Calculated properties

With PET-OMat-S (machine-learned potential), we obtain for Ag₂SeTe [R3̄m] a volume of 22.9 Å³ per atom.

With PBE0@PBE, we obtain for K₂SeO [P6₃mc] (+1.6% uniaxial strain along [0001]) a computed energy band gap of 2.90 eV.

When GaP (zincblende, F-43m) is measured, the band gap is 2.25 eV (indirect). With DFT-PBE, we obtain for GaP [R-3m] a computed energy band gap of 0.81 eV.

With DFT (r2SCAN), we obtain for Pt3NiGe2Si2 [Pm] a volume of 15.1 Å³ per atom.

Calculations on Hf₃ZrS₈ [P4̄m2] (at 12 GPa) with DFT-PBE yield a computed lowest direct bandgap of 0.611 eV.

With PBE+D3(BJ), we obtain for InGa3S4 [P3m1] (on the lattice of InGa3Se4) a conduction-band effective mass of 0.17 mₑ.

With DFT-PBEsol, we obtain for Ni₅CoSn₂ [Amm2] (at 5 GPa) a volume of 12.1 Å³ per atom.

With DFT-PBE, we obtain for cubic PbTiO3 [Pm-3m] (started as Pmmm) a computed lowest direct bandgap of 1.650 eV.